According to DFT-PBEsol, the layered Ruddlesden-Popper perovskite Ba<sub>5</sub>Zr<sub>4</sub>O<sub>13</sub> (at zero stress) (remark: not checked against measurements) has an energy difference from 4 perovskite BaZrO<sub>3</sub> + 1 rock-salt BaO of -207.2 meV per formula unit.